Calculated properties

Calculations on β-phase Si₃N₄(0001) with 6.0 OH and 6.0 NH per nm² and 4.0 HF per nm² adsorbed on it (1.50 nm^2 surface supercell) with r²SCAN+rVV10 (remark: a rebuilt layer, which a real surface needn't reach; the starting surface has a lower form) yield a number of broken back bonds per cell of 12.
With r²SCAN+rVV10, we obtain for polar orthorhombic (Pca21) HfO2 with Gd on 6.25% of the cation sites and compensating vacancies on 1.56% of the O sites ((111) film at +2% biaxial strain, one quasi-random Hf30Gd2O63 cell, uniform polarization reversal with the polar and spacer layers swapping roles) (remark: this method missed its lab check; another path to the same state is lower; real films switch at far lower fields) a theoretical intrinsic coercivity from the steepest slope of the polarization-reversal path, forward of 14.7 MV/cm and a homogeneous-switching coercive field from the path's steepest slope, backward of 12.7 MV/cm.
With r²SCAN+rVV10, we obtain for a surface O atom (bonded to 2 H and Zn; donating 2 H bonds to O; 0.6 Å above the adsorbate-free surface's top heavy atom) beside reacted Si2Cl6 (split into Cl5Si2 (on O) and Cl (on Zn)) on ZnO(0001) (wurtzite, hydroxylated, 5.6 bridging OH/nm²) (coverage 0.92 × 10¹⁴ cm⁻²) (remark: the slab has an unscreened polarization field; other products may be lower) a distance from O to its nearest bonded H neighbour of 0.98 Å, a d_max(O–H) of 1.00 Å, a d(O–Zn) of 2.04 Å and a H-to-acceptor separation in the shortest hydrogen bond donated to oxygen of 1.70 Å.
Calculations on the reaction Ir(hfac)(CO)2(g) + 3 O3(g) + 9/2 H2(g) → Ir(s) + CF3CHO(g) + CO2(g) + 3 CO(g) + 3 O2(g) + CH4(g) + H2O(g) + 3 HF(g) (hfac: hexafluoroacetylacetonate) with r²SCAN+rVV10//rev-vdW-DF2 (remark: this method missed its lab check, putting depositions too far uphill) yield a ΔEel for the reaction of -11.68 eV, a ΔG_rxn (200 °C, each gas at 1 bar) of -15.04 eV, a ΔG_rxn (300 °C, each gas at 1 bar) of -15.84 eV and a ΔG_rxn (400 °C, each gas at 1 bar) of -16.60 eV.
With LAK on r²SCAN geometries, we obtain for an O atom (bonded to 4 In; 3.36 Å from the defect) at interstitial H (charge +1; as a hydroxyl; nearest metals Ga at 2.4 Å, In at 2.6 Å, Ga at 2.7 Å, In at 2.7 Å and Ga at 2.8 Å) in amorphous In-Ga-O with In:Ga = 2:1 (remark: such values missed their lab check; a learned potential made the glass) a C_Q(¹⁷O) of 1.64 MHz.
With DFT-PBEsol, we obtain for a single Nb adatom at a close-packed step of Nb(110) a dNN(Nb) at the step foot of 2.52 Å, an AIM atomic charge at the step's foot of -0.12 e and a magnitude of the Hirshfeld-partitioned spin moment at the step foot of 0.00 μB.
With ωB97X-D3(BJ), we obtain for gaseous Sn(GeH2Cl)Cl a μ of 3.18 D.
With DFT-r2SCAN, we obtain for an O atom (neighbours Zn at 1.96 Å (which has 4 O), Zn at 1.96 Å (4 O), Zn at 1.98 Å (4 O), In at 2.14 Å (6 O); 2.92 Å from the defect) at an O vacancy holding one H (charge -1; as H on metal; the missing O was bonded to 2 In and 2 Zn; nearest metals Zn at 1.7 Å, Zn at 1.9 Å, In at 2.4 Å, Zn at 2.5 Å and Ga at 3.2 Å) in amorphous In-Ga-Zn oxide (In:Ga:Zn = 3:1:1) (remark: not checked against measurements; a learned potential made the glass; it may ionize in a larger cell; metals trap two of the electrons, and in HSE06 such forms are almost never as stable as charge +1; includes a lasting rearrangement of the glass; without the cell's charged background, about 0.2 eV higher per unit of positive charge; with the core hole its sign may differ) an initial-state O 1s core-level binding energy shift relative to the O average in the defect-free film of 0.46 eV and an O 1s binding energy shift in the initial-state approximation, relative to the same atom without the defect of 0.57 eV.
Calculations on N₂H₄* decomposition to 2 NH₂* on the (101̄5) surface of ruthenium already carrying 1.8 cyclopentadienyl (Cp) groups per square nanometer (cell cross-section 1.69 nm^2) with harmonic transition-state theory on rev-vdW-DF2 (remark: this method missed its lab check on clean surfaces' barriers; any barrier to entering the layer is left out) yield a log10(sr) at 300 °C, with sr the reactive sticking coefficient without blocking by the layer of 0.0.
Calculations on the short-circuited RuO₂(100)/Pca2_1-Hf₀.₅Zr₀.₅O₂(001)/RuO₂(100) heterostructure with each electrode terminated by its O plane (8 cation planes thick, ordered alloy, rutile RuO2 strained to fit the film, abrupt single-domain model, polarization counted from cubic fluorite, with 1 O added for each outermost cation at its top interface, polarized away from the top interface) with LDA on r²SCAN+rVV10 geometries (remark: not checked against measurements; sensitive to spin) yield a through-thickness electric field in the film (positive along P, negative against it) of -9.4 MV/cm.
With r²SCAN ΔSCF on r²SCAN+rVV10 geometries, we obtain for a C atom (bonded to 3 H and C; one of 2 alike) of intact adsorbed iPrOH on bare GaAs(110) (coverage 0.74 per nm²) (remark: not checked against measurements) a core-level C 1s binding-energy shift relative to C bonded to 3 H and C in gaseous iPrOH, a mean over 2 such atoms of -0.41 eV, an initial-state part of the C 1s shift (relative to C bonded to 3 H and C in gaseous iPrOH, a mean over 2 such atoms) of 1.00 eV and a final-state (screening) part of the C 1s shift (relative to C bonded to 3 H and C in gaseous iPrOH, a mean over 2 such atoms) of -1.41 eV.
Calculations on an O atom (bonded to 3 Ga; 3.71 Å from the defect) at interstitial H (charge -1; as a hydroxyl; nearest metals Ga at 2.4 Å, Zn at 2.5 Å, Zn at 2.7 Å, Ga at 3.2 Å and Ga at 3.2 Å) in amorphous Ga-Zn oxide (Ga:Zn = 2:1) with HSE06 on r²SCAN geometries (remark: such values missed their lab check; a learned potential made the glass; metals trap two of the electrons) yield a C_Q(¹⁷O) of 5.17 MHz.
With RPBE//rev-vdW-DF2, we obtain for Al(CH3)2Cl adsorbed on Al/Co-terminated CoAl(110) precovered with 6.6 Cl per nm² (0.91 nm² cell) (remark: the same calculation in rev-vdW-DF2 missed its lab check on clean surfaces; an adsorbed state may be short-lived) a chemisorption or physisorption energy (negative if bound) of 1.20 eV.
With DFT-r2SCAN, we obtain for an O atom (bonded to 3 In and 1 Ga; 3.77 Å from the defect) at interstitial H (charge +1; as a hydroxyl; nearest metals Ga at 2.5 Å, Ga at 2.6 Å, Ga at 2.8 Å, Ga at 2.9 Å and In at 3.1 Å) in amorphous In-Ga-O with In:Ga = 1:2 (remark: not checked against measurements; a learned potential made the glass; includes a lasting rearrangement of the glass; without the cell's charged background, about 0.2 eV higher per unit of positive charge; with the core hole its sign may differ) an initial-state O 1s core-level binding energy shift relative to the O average in the defect-free film of 0.29 eV and an O 1s binding energy shift in the initial-state approximation, relative to the same atom without the defect of 0.17 eV.
Calculations on Fe_6/α-cristobalite SiO₂(101), F coverage 4.9 per nm² (best structure from the search, no reaction with the substrate) with DFT-PBEsol (remark: the same calculation in r2SCAN+rVV10 missed its lab check) yield an energy gain per atom on clustering of isolated adatoms (positive if clustering is favourable) of 3.08 eV, a per-atom energy with the bulk metal as zero of 2.48 eV and a per-atom atomisation energy of the adsorbed cluster into gas-phase atoms, leaving the clean slab of 3.18 eV.
Calculations on an O vacancy with added H near the interface of Al₂O₃ on In₀.₅Ga₀.₅As(001) terminated by As (1.0 Å deep in a-Al₂O₃ from interface 1 (top As-terminated (001) surface of In₀.₅Ga₀.₅As)) with TASK (remark: one site in one model; shallow levels aren't counted) yield an energetically favoured charge state with EF at the top of the In₀.₅Ga₀.₅As valence band of 1 e and a most stable defect charge when the Fermi energy is at the bottom of the In₀.₅Ga₀.₅As conduction band of -1 e.